Calculated properties

1. monoclinic Sn3Se3S [P21/m, monoclinic], 2D form, 2 layers thick: rVV10 ionisation energy 5.0 eV
2. PuMn2Si2 [I4/mmm], (100) surface, 5.7 Å film: PBEsol (remark: doubtful) mean density of states in a window of roughly ±0.2 eV centred on E_F 1.956 states/eV per atom, spin polarization near the Fermi level 45.76 %, maximum local spin moment 4.987 μ_B
3. YSc2Pd4In [R-3m], La substituting for Y, 1 in 4: r2SCAN mean density of states in a window of roughly ±0.4 eV centred on E_F 0.568 states/eV per atom
4. orthorhombic RhMo3Nb4 [Pmmm, orthorhombic], Sc-for-Nb substitution (next to 4 Mo and 4 Rh), 1-in-16 replacement: r2SCAN mean density of states in a window of roughly ±0.4 eV centred on E_F 0.631 states/eV per atom
5. orthorhombic Cu2LiKCl4 [I222, orthorhombic], (001) face, 4.0 Å thick: PBEsol theoretical E_gap 3.0 eV
6. NbRuNiAl [I-4m2], (100) surface, 6.0 Å film: r2SCAN+rVV10 theoretical E_gap 0.0 eV
7. cubic Ru4CrV3 [Im-3m, cubic]: r2SCAN (remark: doubtful) ΔE_f -0.2 eV atom⁻¹
8. Ca2Pd6Ga [C2/m]: PBEsol ΔE_f -0.6 eV atom⁻¹
9. Na3FeF6 [P21/c], neutral H interstitial, 40-atom cell: r2SCAN net spin magnetisation per cell 19 μ_B, maximum local spin moment 4.115 μ_B
10. KAg3CdC6N6 [P312], neutral N vacancy, 34-atom cell: HSE06 theoretical electronic gap between occupied and empty levels 1.631 eV, net spin magnetisation per cell 1 μ_B, maximum local spin moment 0.609 μ_B
11. Mg2Cd2TeS3 [Cm]: r2SCAN ΔE_f -1.1 eV atom⁻¹
12. La2RuIr3 [P63/mmc], (10-10) surface, 14.1 Å film: r2SCAN mean NN distance 2.808 Å, film thickness t from the outermost nuclear positions 12.82 Å, minimum nearest-neighbour distance 2.616 Å